Simulation summary

Task: estimate the PBEsol result for Ba₄PoTe₃ (space group Pm3̄m).
Answer: speed of sound (longitudinal, polycrystalline) 3.124 km s⁻¹, polycrystalline shear wave velocity 1.766 km s⁻¹ and Debye temperature from elastic constants 167.5 K

Task: estimate the AM05 result for H8PNF2 (space group F-43m) (remark: doubtful: it includes the strain energy of another functional's geometry).
Answer: mixing energy relative to H₄NF and H₄PF in the P4̄3m structure 25.09 meV/atom

Q: What does r2SCAN-L give for Ag₃Pt₅ (space group Amm2)?
A: The formation energy from the elements is 0.0 eV per atom.

Task: estimate the PET-MAD-S 1.6 (machine-learned potential) result for Pb₂SnS₂Se (space group I4/mmm).
Answer: shear modulus (VRH average) 25.24 GPa, E_VRH 65.51 GPa, C11 88.88 GPa, C12 56.05 GPa, C13 17.74 GPa and C33 124.4 GPa